## La4AuAg2Ga in R-3m
GGA-PBEsol results
density of states within about 0.2 eV of the Fermi energy: 0.936 states/eV per atom

## Rb2CuNiCl6 in P-3m1
r2SCAN meta-GGA results
density of states within about 0.2 eV of the Fermi energy: 0.471 states/eV per atom
maximum local spin moment: 1.577 μ_B

## C2N2Se in Pbca
DFT-LDA results
hole effective mass (harmonic mean over directions): 1.871 m₀

## NbW2S5Te in Cm
r2SCAN+D3(BJ) results
volume per atom: 19.7 Å³/atom

## Rb2MoF6 in P-3m1
GGA-PBEsol results
net spin moment: 0.22 μ_B/atom

## Co2Ni2AgAl5 in P2/m, at 2 GPa
GGA-PBEsol results
density of states within about 0.2 eV of the Fermi energy: 0.506 states/eV per atom

## Cu2GaAlS4 in C2
HSE06 hybrid DFT results
volume per atom: 18.8 Å³/atom

## YMnIn in C2/m
GGA-PBEsol results
formation enthalpy: -0.17 eV atom⁻¹

## KAgTlAlS4 in I-4
HSE06 hybrid DFT results
formation enthalpy: -0.72 eV atom⁻¹

## Ca2Sc2O5 in P4/mmm
rigid-ion Morse (force field) results
Voigt–Reuss–Hill shear modulus: 52.03 GPa
Hill-averaged Young's modulus: 138.3 GPa
elastic stiffness c11: 283.4 GPa
elastic stiffness c12: 158.1 GPa
elastic stiffness c13: 49.03 GPa
elastic stiffness c33: 196.2 GPa

## Pb7Se3Te4 in R-3m, 29% unlike-species pairs, R-3m ordering
HSE06 hybrid DFT results
computed minimum direct band gap: 1.020 eV

## NbRuGe in P-6m2
MS-B86bl results
computed energy gap: 0.00 eV

## UNiSb2 in P4/nmm
MS0 results
remark: not the ground state
computed energy gap: 0.00 eV

## RbTaBr6 in R-3m, at the lattice parameters of RbTaCl6
GGA-PBEsol results
hole effective mass (harmonic mean over directions): 1.028 m₀

## Mg2CdBN3 in P6_3/mmc
PET-OMAD-S (machine-learned potential) results
volume per atom: 13.6 Å³/atom

## ZrFe2Ge in Fm-3m
vdW-DF results
volume per atom: 14.1 Å³/atom